Simulation summary

Compound & Space group & Case & Functional & Remark & Defect–dislocation binding energy at E$_{F}$ = E$_{V}$ + 0.55 eV, positive for attraction [eV] & Defect–dislocation binding energy at E$_{F}$ = E$_{V}$ + 1.29 eV, positive for attraction [eV] \\
\hline
indium phosphide & F$\bar{4}$3m & titanium on the indium sublattice at the P-core 30° Shockley partial dislocation, Burgers vector 1/6⟨112⟩, line along ⟨110⟩, glide plane (111), core structure: glide set, with its core atoms paired along the line, one defect per 16.7 Å of line & HSE06 on r2SCAN geometries & the same calculation in r2SCAN missed its lab check in Si & 0.16 & 0.32 \\